First-principles data

Within r²SCAN, NbS (space group P-6m2) (+2.25% biaxial strain in the (0001) plane) is found to have a theoretical band gap of 0.00 eV.
Co8Mn3AlGa4 (space group Pm-3m) was studied in SevenNet-0 (machine-learned potential), where its V/N equals 11.8 Å³ per atom.
monoclinic In4GaAlAs6 (space group Cm) ((001) in-plane biaxial strain of -1.6%) was studied in PET-MAD-S 1.6+D3(BJ) (machine-learned potential), where its total energy per atom referenced to zero strain equals 5.061 meV/atom and its mean biaxial stress (tension positive) equals -1.992 GPa.
Within vdW-DF2, tetragonal In<sub>2</sub>AgAu<sub>9</sub> (space group I4/mmm, No. 139) (ordering with I4/mmm symmetry, 67% of pairs unlike) (remark: doubtful: it includes the strain energy of another functional's geometry) is found to have a relative energy vs. P4/mmm ordering of -5.033 meV/atom.